Simulation summary

With r2SCAN, we obtain for CuBeGaSe3 (space group Cm) a largest component of the Pockels tensor of 3.14 pm/V, a (n³r)_max of 67.3 pm/V and a maximum electro-optic figure of merit n³r/ε (ε along the field) of 6.96 pm/V.
Calculations on Ba3Ti2O7 (space group Fmm2) with r2SCAN yield a largest component of the Pockels tensor of 23.5 pm/V, a (n³r)_max of 249 pm/V and a maximum electro-optic figure of merit n³r/ε (ε along the field) of 7.46 pm/V.